PET-OMat-S (machine-learned potential) run on tetragonal SiGe3 (space group I-42d) finished: formation energy = 0.01 eV/atom
r²SCAN run on rhombohedral HfTiNi2Si2 (11-20) surface (space group R3m), 4.0 Å thin film finished: ionization energy = 3.96 eV
r2SCAN+SOC run on tetragonal BaCa2Mg (110) surface (space group P4mm), 8.7 Å thin film (remark: doubtful) finished: density of states within about 0.2 eV of the Fermi level = 1.272 states/eV per atom
PET-OMAD-S (machine-learned potential) run on V4C2PS (space group P-6m2), (11-20) surface, 4.6 Å film finished: surface energy = 2.41 J/m2
r²SCAN run on tetragonal Sc2Rh4Pt2B (space group I4/mmm), chlorine dopant on a boron site (Cl_B), substitution level 1/4 finished: lattice constant a = 5.724 Å, lattice constant c = 8.086 Å, mean distance from the doped site to its 6 nearest neighbours = 2.192 Å, change in volume per atom = 2.598 %
GGA-PBEsol run on hexagonal TiNbCo6 (space group P-6m2), tin dopant on a niobium site (Sn_Nb), substitution level 1/6 finished: density of states within about 0.4 eV of the Fermi level = 1.371 states/eV per atom
MACE-MPA-0+D3(BJ) (machine-learned potential) run on tetragonal Sr3AlO4H (space group I4/mcm), neutral oxygen vacancy (V_O), 36-atom cell, chemical potentials of the pure elements finished: formation energy = 6.77 eV
GGA-PBEsol run on tetragonal Ag2CuInS4 (space group I-4) finished: volume = 21.3 Å³/atom
DD-r2SCANH run on monoclinic ZrGe2Si3N8 (space group Cc), neutral silicon antisite on the germanium site (Si_Ge) (site 2 of 2), 28 atoms per supercell finished: calculated widest gap near the Fermi level = 5.197 eV, calculated gap between filled and empty levels = 5.197 eV
r²SCAN run on monoclinic In4AlAs3Sb2 (010) surface (space group Cm), 4.4 Å thin film finished: calculated smallest direct gap = 1.704 eV
LDA run on hexagonal AgAl (0001) surface (space group P6_3/m), 9.4 Å thin film finished: work function = 4.49 eV
LDA run on alpha-Nb3Br8, isolated sheet, layer count 2 finished: work function = 4.71 eV
r2SCAN+rVV10 run on rhombohedral MnNiSTe (space group R3m) finished: lattice constant a = 3.900 Å, lattice constant c = 18.62 Å
r²SCAN run on CeIrGe3 (space group I4mm), (100) surface, 8.7 Å film finished: density of states within about 0.2 eV of the Fermi level = 1.642 states/eV per atom, spin polarisation near the Fermi level = 76.47 %, largest spin moment on one atom = 0.706 μB
r²SCAN run on IrIn3 (space group Pnma), (100) surface, 3.7 Å film finished: surface energy = 0.74 J/m2
r²SCAN run on monoclinic TaNbWCo9 (space group C2) finished: lattice constant a = 5.070 Å, lattice constant b = 15.22 Å, lattice constant c = 3.586 Å